Calculated properties

Crystal, Symmetry, System, Theory, Result
YScCTe, P63mc, -, r²SCAN, DOS within ~0.2 eV of E_F 0.157 states/eV per atom
ordered Hf3Te0.5Se1.5, No. 38, "biaxially strained by +1.5% in the (001) plane, cell otherwise fixed", r²SCAN+D3(BJ), DOS within ~0.2 eV of E_F 0.335 states/eV per atom; E_strain 8.490 meV/atom; mean in-plane stress σ_∥ (positive = tensile) 3.891 GPa